Compound & System & Theory & Remark & Result \\
\hline
C adatom on single-layer 1T-ZrS$_{2}$ & - & DFT (PBEsol) & the same calculation in r2SCAN+rVV10 missed its lab check on barriers; the adatom is metastable, as it's lower once it enters or rearranges the surface; it may sink or react before it hops & E$_{d}$ (hopping, easiest direction) 0.713 eV \\
hydroxylated monoclinic HfO2(-111), with 2.3 terminal OH and 2.3 bridging OH per nm² & band of the C-C stretch of CH3 bonded to C (mixed with the rock of CH3 bonded to C; the higher in wavenumber of 2 such; one mode per cell) at the reacting site after the step O-H* + Ru(EtCp)(dmpd) → O-Ru(EtCp)* + Hdmpd (dmpd = 2,4-dimethylpentadienyl), 1.3 nm² cell & rev-vdW-DF2 & such values missed their lab check in r2SCAN+rVV10; the product may have lower forms & harmonic normal-mode frequency 1050 cm⁻¹ \\
TMS-functionalized α-cristobalite SiO$_{2}$(101) with 2.4 O-TMS and 2.4 OH per nm² & C atom (in C5H5F3O2; bonded to O and 2 C, and to C of the surface) of reacted trifluoroacetylacetone (enol) (turned into C6H8F3O2 (with CH3 from the slab, on Si)), coverage 0.61 per nm² & r²SCAN on r²SCAN+rVV10 geometries & one of several forms of this termination; other products may be lower & net Bader charge of the carbon atom in the ground state 0.53 e; Bader atomic charge q(C) in the core-hole final state, hole charge counted -0.51 e; Bader electron gain ΔN of the adsorbate in response to core ionization (overestimates the transferred charge) 0.58 \\
Ru(tmm)(CO)3 adsorbed on Al-terminated RuAl(100) precovered with 5.0 C2H5 per nm² & 1.61 nm² cell, tmm: trimethylenemethane & rev-vdW-DF2 & this method missed its lab check on clean surfaces & adsorbate binding energy (negative = attractive) -0.35 eV \\
a single H adatom on monolayer 1T-HfSe2 & - & transition-state theory on rev-vdW-DF2 with r²SCAN+rVV10's prefactor & the same calculation in r2SCAN+rVV10 missed its lab check on barriers & single-path hopping rate in the most favorable direction at 25 °C 5.7e+10 s⁻¹; single-path hopping rate in the most favorable direction at 100 °C 1.6e+11 s⁻¹; single-path hopping rate in the most favorable direction at 250 °C 5.1e+11 s⁻¹; single-path hopping rate in the most favorable direction at 400 °C 1e+12 s⁻¹ \\
a-In-Ga-O (cation ratio In:Ga = 2:1) & Ga atom (neighbours O at 1.80, 1.84, 1.86 and 1.94 Å; nearest metal In at 3.11 Å; 3.66 Å from the defect) at an O vacancy (charge +2; the missing O was bonded to 4 In; nearest metals In at 1.8 Å, In at 2.3 Å, In at 2.5 Å, In at 2.8 Å and Ga at 3.5 Å) & r²SCAN ΔSCF & not checked against measurements; a learned potential made the glass; includes a lasting rearrangement of the glass; without the cell's charged background, about 0.2 eV higher per unit of positive charge & XPS chemical shift ΔE$_{b}$ of the Ga 2p level relative to its mean in the defect-free film 0.25 eV \\
gas-phase ion-pair formation e⁻ + TiCp(OMe) → Ti(OMe)⁺ + Cp⁻ + e⁻ & - & CCSD(T)//ωB97X-D3(BJ) & not checked against measurements & 0 K thermochemical limit for the reaction 9.09 eV \\
gas-phase ligand exchange SiH3N(CH3)2 + Si(CH3)3(N(CH3)2) → SiH2(N(CH3)2)2 + SiH(CH3)3 & - & ωB97M-V//ωB97X-D3(BJ) & not checked against measurements; part of the path wasn't followed, so the barrier may be higher & activation enthalpy at 298 K relative to the separated reactants on the singlet surface 100.5 kJ mol⁻¹ \\